When ZnLaSn in P4/nmm, #129 is calculated with PBEsol, the incompressibility is 64 GPa. We ran PET-MAD-S 1.6 (machine-learned potential) on Ta5VPd4 in Cmmm, #65 and found that its incompressibility is 178 GPa. We ran PBEsol on VCo3Al2 in P4/mmm, #123 and found that its incompressibility is 197 GPa. When RbGeP in R3m, #160 is calculated with PBEsol, the incompressibility is 38 GPa. We ran PBEsol on SrGeF6 in Fm-3m, #225 and found that its incompressibility is 55 GPa. We ran EAM (force field) on Pt2AuCu2 in C2/m, #12 and found that its incompressibility is 202 GPa. When Rb4SSe in R-3m, #166 is calculated with PBEsol, the incompressibility is 17 GPa. When Cu2PbSe2Te in Imm2, #44 is calculated with PBEsol, the incompressibility is 57 GPa. When K5CuO2Te in P4/mmm is calculated with PBEsol, the incompressibility is 25 GPa. We ran PBEsol on Tb2B in R-3m and found that its incompressibility is 33 GPa. We ran PET-OMat-S (machine-learned potential) on CuInSn in Ima2, #46 and found that its incompressibility is 60 GPa. We ran HSE06 on MgScCuZn in F-43m and found that its incompressibility is 73 GPa. We ran PET-OMat-S (machine-learned potential) on Rh3Pd3Zn3In2Ga in Cmm2, #35 and found that its incompressibility is 143 GPa. When MoCoRh5Ga in Pmmm, #47 is calculated with PBEsol, the incompressibility is 272 GPa. We ran PET-MAD-S 1.6 (machine-learned potential) on HgZn2SeTe2 in P3m1, #156 and found that its incompressibility is 46 GPa. When Cs2AuF in R-3m, #166 is calculated with vdW-DF2, the incompressibility is 20 GPa. We ran PBEsol on Zr2PdCu3Al2 in P3m1, #156 and found that its incompressibility is 145 GPa. We ran PBEsol on ScRhAg2 in I4/mmm, #139 and found that its incompressibility is 140 GPa. When NaReCl6 in R-3, #148 is calculated with PBEsol, the incompressibility is 6 GPa. We ran PBEsol on YAuSi in P-62m, #189 and found that its incompressibility is 115 GPa. When YInSe2 in R3m is calculated with PBEsol, the incompressibility is 41 GPa. When TaRh in P4/mmm is calculated with HSE12, the incompressibility is 268 GPa. We ran PBEsol on GeTiO4 in P2/c, #13 and found that its incompressibility is 233 GPa. When CaThI2Br4 in C2, #5 is calculated with PET-MAD-S 1.6+D3(BJ) (machine-learned potential), the incompressibility is 13 GPa. When Ga4PAs2Sb in Pmm2, #25 is calculated with PET-OMAD-S (machine-learned potential), the incompressibility is 62 GPa. When Zn5Se3Te2 in C2/m, #12 is calculated with PET-OMAD-S (machine-learned potential), the incompressibility is 56 GPa. We ran PBEsol on CsInBiH in P3m1, #156 and found that its incompressibility is 20 GPa. When Mg5PdAl in P4/mmm, #123 is calculated with PBEsol, the incompressibility is 54 GPa. We ran PBEsol on LiCaBO3 in P-1, #2 and found that its incompressibility is 79 GPa. We ran PET-OMAD-S (machine-learned potential) on Ga2Al3P3As2 in Imm2, #44 and found that its incompressibility is 75 GPa. When Ag4CuIn in P3m1, #156 is calculated with PBEsol, the incompressibility is 107 GPa. When OsGaIn in I4mm, #107 is calculated with PBEsol, the incompressibility is 157 GPa.